Within r2SCAN molecular dynamics, a recoiling As atom in InGaAs2 (CuAu-ordered zinc blende structure, bonded to 2 Ga and 2 In, 144-atom cell at 0 K, kicked along [0.53 -1 -0.79], 57° from pointing at a bonded neighbour, on a line that passes 1.5 Å from the In atom 4.7 Å ahead, one trajectory after a recoil of 11.9 eV) is found to have a PKA kinetic energy at t = 7.09 fs of 11.33 eV, a PKA kinetic energy at t = 9.17 fs of 11.02 eV, a PKA kinetic energy at t = 13.43 fs of 10.35 eV, a PKA kinetic energy at t = 17.82 fs of 9.69 eV, a PKA kinetic energy at t = 27.02 fs of 8.75 eV and a PKA kinetic energy at t = 41.72 fs of 7.19 eV.
Within r2SCAN with semicore states, an O atom (bonded to 1 In and 3 Zn at 1.95 to 2.26 Å) in amorphous oxide of In and Zn in the atomic ratio 1:5 (defect-free, melt-quenched sample 6) (remark: such values missed their lab check; a learned potential made the glass) is found to have a ¹⁷O C_Q of -1.76 MHz.
Within r2SCAN+rVV10, the band of the skeletal bend at C bonded to three C and Pt (the higher in wavenumber of 2 such; 2 modes per cell) at the reacting site after the step Pt(MeCp)Me3 → C9H15Pt* + H* (Pt(MeCp)Me3 dissociates at a C-H bond of the ring's methyl) on Ir(111), with a quarter layer of O in fcc hollows (2×2) (1.0 nm² cell) (remark: the product may have lower forms) is found to have a contribution of the assigned motion to the band of 50 %.
A substitutional lanthanum impurity at the aluminum site paired with a substitutional chlorine impurity at the oxygen site in corundum (Al₂O₃) (charge state 0, total spin 1/2, approximate point group C1) was studied in HSE06 hybrid DFT (remark: this charge is never the stable one), where its total spin population on the Al atoms equals 0.28 electrons, its total spin population on the Cl atoms equals 0.05 electrons, its total spin population on the La atoms equals 0.30 electrons and its total spin population on the O atoms equals 0.36 electrons.
aqueous [BaCl(H2O)7]⁺ (distorted dodecahedral, singlet) was studied in ωB97M-V/SMD//B3LYP-D4 with no outer waters, where its bond order between barium and chlorine from Wiberg analysis equals 0.07, its smallest Ba–O(water) Wiberg bond index (WBI) equals 0.03 and its maximum barium–water bond order (Wiberg) equals 0.04.
The band of the Si-N stretch of NH2 bonded to Si (mixed with the motion of the slab's own bonds; 3 modes per cell) at the reacting site after the step N-H* + SiMe3(NMe2) → N-SiMe2(NMe2)* + CH4 on β-Si3N4(0001) with 6.0 NH2 and 6.0 NH per nm² (1.5 nm² cell) was studied in DFT (PBEsol) (remark: such values missed their lab check in r2SCAN+rVV10; the product may have lower forms), where its harmonic band position averaged over modes with intensities as weights equals 834 cm⁻¹.
A Ga atom (with a share of the trapped electrons; neighbours O at 1.84, 1.92 and 1.96 Å; nearest metal In at 2.62 Å; 1.5 Å from the defect) at an O vacancy holding one H (charge -1; as H on metal; the missing O was bonded to 2 In and 1 Ga; nearest metals Ga at 1.5 Å, In at 1.8 Å, In at 2.3 Å, Ga at 3.0 Å and Ga at 3.3 Å) in amorphous oxide of In and Ga in the atomic ratio 1:1 was studied in r2SCAN meta-GGA (remark: a learned potential made the glass; it may ionize in a larger cell; metals trap two of the electrons, and in HSE06 such forms are almost never as stable as charge +1), where its gain ΔN_s in sphere-integrated s-state occupation, referenced to the same atom in the defect-free system equals 0.06.
Within rev-vdW-DF2, solid SeOF2 (molecular crystal, space group Pca21, 4 formula units per primitive cell) (remark: this method missed its lab check on differences between like compounds; probably too high, as the crystal has no thermal expansion or disorder; the crystal's bond lengths may be wrong, to judge by measurements) is found to have a S_gas − S_solid at 298 K and 1 bar of 180 J/(mol K).
Within LAK on r2SCAN geometries, an O atom (bonded to 1 In and 3 Zn at 1.91 to 2.08 Å) in amorphous oxide of In and Zn in the atomic ratio 1:2 (defect-free, melt-quenched sample 7) (remark: such values missed their lab check; a learned potential made the glass) is found to have a ¹⁷O C_Q of -0.93 MHz.
Within r2SCAN meta-GGA, N on O's site next to S on O's site in α-quartz SiO2 (space group P3221) (in its lowest form at each charge) (remark: the supercell may bias an open shell's anisotropy; not checked against measurements) is found to have a formation energy sensitivity to equibiaxial tensile strain in the (001) plane for the defect with charge 0, ∂E_form/∂ε of -102 meV/%, a rate of change of the formation energy with uniaxial-stress tensile strain along [100], q = 0, lowest value over orientations of -60 meV/% and a strain derivative of the defect formation energy for uniaxial stress along [100] (tensile strain positive), charge state 0, maximum over defect orientations of -33 meV/%.
MoO2I2 adsorbed on Mo(321) precovered with 5.4 I per nm² (1.11 nm² cell) was studied in RPBE//rev-vdW-DF2 (remark: the same calculation in rev-vdW-DF2 missed its lab check on clean surfaces; the layer rearranges into a higher form than its reference, and a lower one may exist; it may split as it lands), where its shift in adsorption energy vs. the clean surface (positive if weaker) equals 3.78 eV.
Co on Si's site in zinc-blende GeSi (space group F-43m) (ordered model, neutral, 1 unpaired electron) was studied in DFT (PBEsol) (remark: rough, as its electronic state depends on the k-points), where its nearest-neighbor Co–Ge distance (3 Ge atoms) equals 2.28 Å, its Co–Ge bond-stretching stiffness for each of the 3 Ge atoms closest to Co equals 7.3 eV/Å², its distance between Co and its 4th closest Ge neighbour equals 2.29 Å and its k_stretch(Co–Ge) for the 4th nearest Ge equals 7.9 eV/Å².